[rev-vdW-DF2] clean Ni(111) single-crystal surface, ordered monolayer of the phosphonic acid C6H7O3P (R-PO(OH)2 → RPO3* + H2, R = phenyl) (remark: this kind of calculation missed its lab check): surface coverage that minimizes the energy per molecule (out of 3.21, 3.85 and 4.81) = 3.85 molecules/nm²